Simulation summary

At the GGA-PBEsol level, CuAl2-type iron digermanide shows a density of states within about 0.2 eV of the Fermi energy of 0.501 states/eV per atom, a spin polarisation near the Fermi level of -26.52 % and a largest local magnetic moment (spin contribution) of 1.164 Bohr magnetons. When it is measured, the ordered moment is 1 μB (for Fe, 4.2 K, approximate).
At the GGA-PBEsol level, ordered W<sub>0.5</sub>Mo<sub>0.5</sub>IrCo<sub>2</sub> (Amm2) (+0.5% (001) biaxial strain) shows a density of states within about 0.2 eV of the Fermi energy of 0.789 states/eV per atom, a spin polarisation near the Fermi level of 6.78 %, a largest local magnetic moment (spin contribution) of 0.532 Bohr magnetons, a strain energy of 1.119 meV atom⁻¹ and an average in-plane stress (σ<sub>xx</sub> + σ<sub>yy</sub>)/2 (tensile > 0) of 2.859 GPa.